We ran rev-vdW-DF2 on BaTl2O2 in R-3m (remark: doubtful: it relaxed to a cell whose proportions differ from the given one's by over 8%) and found that its modulus of rigidity (Hill average) is 15.44 GPa, its modulus of elasticity (Hill average) is 40.19 GPa and its isotropic Poisson ratio (VRH) is 0.302. When an ultrathin sheet of 1T-PdSe<sub>2</sub> (3 layers) is calculated with r2SCAN+D3(BJ), the ⟨d<sub>NN</sub>⟩ is 2.511 Å, the out-of-plane distance between the outermost atoms is 12.62 Å and the average interlayer distance d is 4.996 Å.